{"formula": "Ca2PbO4", "sg": "Pbam", "xc": "r²SCAN", "rms displacement at 298 K (Ca, a) [Å]": 0.072, "rms displacement at 298 K (Ca, b) [Å]": 0.089, "rms displacement at 298 K (Ca, c) [Å]": 0.074, "rms displacement at 298 K (Pb, a) [Å]": 0.071, "rms displacement at 298 K (Pb, b) [Å]": 0.064, "rms displacement at 298 K (Pb, c) [Å]": 0.060}
{"formula": "hexagonal VSe", "sg": "P6₃/mmc", "xc": "r²SCAN", "rms displacement at 298 K (V, c) [Å]": 0.082, "rms displacement at 298 K (V, perpendicular to c) [Å]": 0.082, "rms displacement at 298 K (Se, c) [Å]": 0.079, "rms displacement at 298 K (Se, perpendicular to c) [Å]": 0.074}